Calculated properties

| crystal | space group | theory | incompressibility [GPa] |
|---|---|---|---|
| SrZnSn | P63/mmc | DFT-r2SCAN | 43 |
| Sc3AsTe | P21/m | r2SCAN+rVV10 | 77 |